With r2SCAN, we obtain for ordered Hf1.5Zr0.5Co (space group Pmc21) a real relative permittivity (n² − k²) at 633 nm of 6.1 and an imaginary part of the dielectric function at 633 nm of 21.

With r2SCAN, we obtain for Sr3Mg2Au3Sn (space group Amm2) a real relative permittivity (n² − k²) at 633 nm of -7.2 and an imaginary part of the dielectric function at 633 nm of 15.

Calculations on Y2CBi (space group P63/mmc) with r2SCAN yield a real relative permittivity (n² − k²) at 633 nm of 2.2 and an imaginary part of the dielectric function at 633 nm of 14.

With r2SCAN, we obtain for Sc4InS2 (space group Cmcm) a real relative permittivity (n² − k²) at 633 nm of 0.55 and an imaginary part of the dielectric function at 633 nm of 16.

Calculations on LaY2Rh9 (space group R-3m) with r2SCAN yield a real relative permittivity (n² − k²) at 633 nm of -13 and an imaginary part of the dielectric function at 633 nm of 29.

Calculations on La3Au9Ga2 (space group Immm) with r2SCAN yield a real relative permittivity (n² − k²) at 633 nm of -9.5 and an imaginary part of the dielectric function at 633 nm of 15.

With r2SCAN, we obtain for ZrNiGe (space group Pnma) a real relative permittivity (n² − k²) at 633 nm of 4.5 and an imaginary part of the dielectric function at 633 nm of 21.

Calculations on cubic TiS2 with r2SCAN yield a real relative permittivity (n² − k²) at 633 nm of 1.7 and an imaginary part of the dielectric function at 633 nm of 18.

Calculations on HfZrIrPd (space group F-43m) with r2SCAN yield a real relative permittivity (n² − k²) at 633 nm of -7.3 and an imaginary part of the dielectric function at 633 nm of 9.6.

Calculations on YScAu4Ga2 (space group R-3m) with r2SCAN yield a real relative permittivity (n² − k²) at 633 nm of -13 and an imaginary part of the dielectric function at 633 nm of 13.

With r2SCAN, we obtain for LaAu2AlSi (space group P4/nmm) a real relative permittivity (n² − k²) at 633 nm of 2.6 and an imaginary part of the dielectric function at 633 nm of 15.

With r2SCAN, we obtain for Ni8Ga2Si (space group C2/m) a real relative permittivity (n² − k²) at 633 nm of -8.8 and an imaginary part of the dielectric function at 633 nm of 17.

With r2SCAN, we obtain for Pd12Ag3Al (space group P4/mmm) a real relative permittivity (n² − k²) at 633 nm of -11 and an imaginary part of the dielectric function at 633 nm of 17.

With r2SCAN, we obtain for MnAu3Zn4 (space group I4/mmm) a real relative permittivity (n² − k²) at 633 nm of -5.0 and an imaginary part of the dielectric function at 633 nm of 17.

With r2SCAN, we obtain for Pt6Cu5Si (space group Immm) a real relative permittivity (n² − k²) at 633 nm of -4.1 and an imaginary part of the dielectric function at 633 nm of 21.

Calculations on BaPt4Sn2 (space group I4/mcm) with r2SCAN yield a real relative permittivity (n² − k²) at 633 nm of 2.2 and an imaginary part of the dielectric function at 633 nm of 13.

Calculations on Ti4CoNiP2 (space group Pm) with r2SCAN yield a real relative permittivity (n² − k²) at 633 nm of 4.1 and an imaginary part of the dielectric function at 633 nm of 19.

With r2SCAN, we obtain for Zr3NbN3 (space group Cmcm) a real relative permittivity (n² − k²) at 633 nm of 0.32 and an imaginary part of the dielectric function at 633 nm of 17.

With r2SCAN, we obtain for Ni3Bi2Se2 (space group R-3m) a real relative permittivity (n² − k²) at 633 nm of 0.76 and an imaginary part of the dielectric function at 633 nm of 26.

Calculations on BaCaHgBi2 (space group Cmc21) with r2SCAN+rVV10 yield a real relative permittivity (n² − k²) at 633 nm of 17 and an imaginary part of the dielectric function at 633 nm of 22.

Calculations on Hf3Rh5 (space group Cmmm) with r2SCAN yield a real relative permittivity (n² − k²) at 633 nm of 2.9 and an imaginary part of the dielectric function at 633 nm of 23.

With r2SCAN+rVV10, we obtain for AuSnSe2 (space group R-3m) a real relative permittivity (n² − k²) at 633 nm of 8.5 and an imaginary part of the dielectric function at 633 nm of 5.8.

Calculations on CrCo2Os (space group Cmcm) with r2SCAN yield a real relative permittivity (n² − k²) at 633 nm of 4.7 and an imaginary part of the dielectric function at 633 nm of 55.

With r2SCAN, we obtain for Y4ZnGa3 (space group P4/mmm) a real relative permittivity (n² − k²) at 633 nm of -0.87 and an imaginary part of the dielectric function at 633 nm of 29.

With r2SCAN, we obtain for CaRu2Sb3 (space group Cmcm) a real relative permittivity (n² − k²) at 633 nm of 8.0 and an imaginary part of the dielectric function at 633 nm of 17.

Calculations on Sc2WIr5B2 (space group P4/mbm) with r2SCAN yield a real relative permittivity (n² − k²) at 633 nm of 14 and an imaginary part of the dielectric function at 633 nm of 24.

With r2SCAN, we obtain for ordered Hf0.25Zr0.75Cu (space group Cm) a real relative permittivity (n² − k²) at 633 nm of -7.4 and an imaginary part of the dielectric function at 633 nm of 18.

With r2SCAN, we obtain for Li4Tl3Pb (space group I4/mmm) a real relative permittivity (n² − k²) at 633 nm of -25 and an imaginary part of the dielectric function at 633 nm of 4.5.

Calculations on Y2RuAl3 (space group R-3m) with r2SCAN yield a real relative permittivity (n² − k²) at 633 nm of -5.0 and an imaginary part of the dielectric function at 633 nm of 16.

With r2SCAN, we obtain for MnFe3Co4 (space group P4/mmm) a real relative permittivity (n² − k²) at 633 nm of 0.93 and an imaginary part of the dielectric function at 633 nm of 23.

With r2SCAN, we obtain for PtGe2 (space group P21/c) a real relative permittivity (n² − k²) at 633 nm of -0.59 and an imaginary part of the dielectric function at 633 nm of 14.

Calculations on Zr2Ni2SnSb (space group I-42d) with r2SCAN yield a real relative permittivity (n² − k²) at 633 nm of 20 and an imaginary part of the dielectric function at 633 nm of 13.